formula & symmetry & system & theory & remark & min. optical phonon freq. at Γ (imag. as negative) [cm-1] \\
\hline
ScBiAl2O6 & No. 146 & - & MACE-MPA-0 (machine-learned potential) & - & 142.5 \\
double perovskite Sr2MgWO6 & No. 87 & under 20 GPa & DFT (PBE) & doubtful & 77.39 \\
AsGa4AlN6 & No. 156 & - & PET-MAD-S 1.6 (machine-learned potential) & - & -31.94 \\
TiW & P21/m & +1.5% biaxial strain in the (001) plane, other dimensions held & r2SCAN meta-GGA & - & 130.1 \\
WSSe & - & nanosheet & RPBE & - & 185.0 \\
GaIn2PAs2 & No. 119 & - & PET-MAD-S 1.6 (machine-learned potential) & - & 62.58 \\
LiAsBr4 & R-3m & - & PET-MAD-S 1.6+D3(BJ) (machine-learned potential) & - & -66.65 \\
CdO & F-43m & +1.5% biaxial strain in the (001) plane & DFT (PBEsol) & - & 319.2 \\
HfMo & No. 65 & - & DFT (PBE) & - & 98.91 \\
CuAu-type NaBi & - & - & r2SCAN meta-GGA & - & 101.1 \\
HgSb4 & No. 14 & - & DFT (PBE) & - & 18.49 \\
Ba2LaNbO6 & C2/m & -3.6% biaxial strain in the (001) plane & PET-OMAD-S (machine-learned potential) & - & 107.6 \\
YNbO4 & No. 115 & - & DFT (PBEsol) & - & -193.4 \\
InGaPAs & P-4m2 & +0.75% biaxial strain in the (001) plane & PET-MAD-S 1.6 (machine-learned potential) & - & 52.98 \\
NiNaF3 & No. 221 & - & MACE-MPA-0 (machine-learned potential) & - & -65.37 \\
PbHgSSe & P3m1 & - & PET-OMat-S (machine-learned potential) & - & 17.00 \\